EAM (force field) predicts that PtAu2Cu4 intermetallic [#139] (remark: doubtful: it relaxed to a cell whose proportions differ from the given one's by over 8%; without LO-TO splitting) has a maximum zone-center phonon frequency (no LO-TO splitting) of 238 cm-1.

SevenNet-0 (machine-learned potential) gives InB3N4 [P-43m] (remark: without LO-TO splitting) a maximum zone-center phonon frequency (no LO-TO splitting) of 1073 cm-1.

PBEsol predicts that Y6C2NO3 [C2/m] (at 4 GPa) has an atomic volume of 14 Å³/atom.

HSE06+D3 gives the lithium scandium iodide LiScI4 [#10] a calculated E_gap of 2.6 eV.

SevenNet-l3i5 (machine-learned potential) gives the potassium rubidium bismuth fluoride K2RbBiF6 [#146] an elastic stiffness constant C44 of 11.93 GPa, a maximum phonon frequency at Γ (simulation cell) of 419.4 cm-1, a mixing energy relative to Rb3BiF6 and K3BiF6 in the R3 structure of 2.129 meV/atom, a polycrystalline Poisson's ratio ν (Hill average) of 0.317, an aggregate compressional wave velocity VP of 3.310 km s⁻¹ and a polycrystalline transverse sound velocity of 1.713 km s⁻¹.

PBEsol gives the yttrium scandium oxide Y3ScO6 [#148] (+1% uniaxial strain along [11-20]) a lowest q = 0 optical phonon frequency ν_opt (minus sign if imaginary) of 104.0 cm-1, an average high-frequency dielectric constant of 4.196 and a static refractive index n(0) averaged over directions of 2.048.

SCAN predicts that InAl2BN4 [#111] (at 7.5 GPa) has an atomic volume of 10 Å³/atom.

optPBE-vdW gives CaLaYAg intermetallic [#99] a calculated E_gap of 0.0 eV.

HSE06 gives SrZnInGa2 [C2] a density of states within about 0.4 eV of the Fermi energy of 0.245 states/eV per atom.

HSE06 predicts that the tungsten silicide W3Si4 [#139] has a lowest q = 0 optical phonon frequency ν_opt (minus sign if imaginary) of 132.7 cm-1.

LAK gives the tin platinum selenide SnPtSe4 [#10] (remark: doubtful: it includes the strain energy of another functional's geometry) a heat of formation of -0.1 eV per atom.

SevenNet-l3i5 (machine-learned potential) gives the lutetium lanthanum carbide LuLaC2 [#166] an elastic stiffness constant C44 of 46.78 GPa, a polycrystalline Poisson's ratio ν (Hill average) of 0.338, an aggregate compressional wave velocity VP of 4.937 km s⁻¹, a polycrystalline transverse sound velocity of 2.440 km s⁻¹ and an elastic Debye temperature θD of 314.3 K.

r2SCAN predicts that InAl3P3Sb [#25] has a lowest q = 0 optical phonon frequency ν_opt (minus sign if imaginary) of 67.17 cm-1.

PBEsol gives the magnesium indium aluminum selenide MgInAlSe4 [#82] (+0.5% biaxial strain in the (110) plane) a lowest q = 0 optical phonon frequency ν_opt (minus sign if imaginary) of 66.93 cm-1, an average high-frequency dielectric constant of 6.213 and a static refractive index n(0) averaged over directions of 2.493.

r²SCAN+D3(BJ) gives SbAsOS2 [#36] a directionally averaged hole effective mass (harmonic mean) of 0.592 m_e and a maximum phonon frequency at Γ (simulation cell) of 741.8 cm-1.

WC gives TaPd5 intermetallic [#65] (+1.6% biaxial strain in the (010) plane) a calculated E_gap of 0.0 eV.

WC gives BaPb2MgO [P4/mmm] a heat of formation of -0.8 eV per atom.

MACE-MPA-0 (machine-learned potential) predicts that the barium strontium tantalum oxide BaSrTa4O12 [#10] has a heat of formation of -3.2 eV per atom.

WC gives the cobalt silicide Co2Si [#225] a density of states within about 0.2 eV of the Fermi energy of 1.512 states/eV per atom, a mean carrier speed at the Fermi energy of 2.906 10⁵ m/s, a near-EF spin polarization of -24.47 % and a largest local magnetic moment (spin contribution) of 0.171 μ_B.

PBEsol gives Cu8Ge [I4/mmm] a heat of formation of 0.0 eV per atom.

PET-OMAD-S (machine-learned potential) predicts that VMo intermetallic [#65] has an atomic volume of 14 Å³/atom.

SevenNet-l3i5 (machine-learned potential) predicts that Na5HBr3F [Cm] has a heat of formation of -1.5 eV per atom.

LDA gives AlSiS [#166] (at 4 GPa) a calculated E_gap of 0.6 eV.

PBEsol gives LiZrRuBi intermetallic [#216] a lowest q = 0 optical phonon frequency ν_opt (minus sign if imaginary) of 152.2 cm-1 and a double refraction (ne − no) of 0.000.